Computed values

rock-salt YSb (space group Fm-3m), (001) surface, 12.2 Å film by DFT-PBE (remark: doubtful: it includes the strain energy of another functional's geometry) → surface energy σ 0.6 J/m2
SnGeSiN4 (space group No. 11), (010) face, 7.9 Å thick film by PBE+D3(BJ) (remark: doubtful: it includes the strain energy of another functional's geometry) → surface energy σ 2.0 J/m2
lanthanum silver zinc arsenide LaAgZnAs2 (space group No. 156), (11-20) face, 8.6 Å thick film by PET-MAD-S 1.6 (machine-learned potential) → surface energy σ 0.8 J/m2
Au-Al compound Au4Al (space group No. 166), (10-11) face, 7.7 Å thick film by PET-OMat-S (machine-learned potential) → surface energy σ 0.8 J/m2
indium gallium aluminum arsenide In2Ga2AlAs5 (space group No. 160), (11-20) face, 4.1 Å thick film by SevenNet-0 (machine-learned potential) → surface energy σ 0.4 J/m2
FeB-type TiSi (space group Pnma), (001) surface, 10.0 Å film by DFT-PBE → surface energy σ 2.4 J/m2
GeSiO4 (space group No. 65), (010) face, 6.1 Å thick film by PBEsol+D3(BJ) (remark: doubtful: it includes the strain energy of another functional's geometry) → surface energy σ 1.4 J/m2
monoclinic AlGaO3, (001) face, 22.2 Å thick film by SevenNet-0 (machine-learned potential) → surface energy σ 1.1 J/m2